First-principles data

As2OSeS (P1, triclinic) by r2SCAN+D4 (remark: doubtful: it includes the strain energy of another functional's geometry) -> mixing enthalpy with respect to P1 As2OS2 and P1 As2OSe2 12.33 meV per atom
As4O2Se3S (P1, triclinic) by r2SCAN+D3(BJ) (remark: doubtful: the cell and its end members may not have kept one structure) -> mixing enthalpy with respect to P1 As2OS2 and P1 As2OSe2 18.68 meV per atom